First-principles data

Calculations on an O atom (bonded to 1 In, 1 Ga and 1 Zn at 1.83 to 2.10 Å) in amorphous In-Ga-Zn oxide (In:Ga:Zn = 1:1:2) (defect-free, quenched sample 2) with r2SCAN with semicore states (remark: such values missed their lab check; a learned potential made the glass; the sign means little, as η is near 1) yield a C_Q (e²qQ/h) of ¹⁷O of -3.80 MHz.
With r²SCAN, we obtain for Ag migration by the vacancy mechanism in RuAl (Pm-3m) (on Ru's site, paired with a vacancy of Ru) a Bader atomic charge of silver in the transition-state configuration of -0.97 e, a m_Ag at the TS of 0.0 Bohr magnetons, a defect relaxation volume in the saddle-point configuration of 6.0 Å³, a shortest Ag-Al interatomic distance at the saddle point of 2.66 Å and a shortest Ag-Ru interatomic distance at the saddle point of 2.88 Å.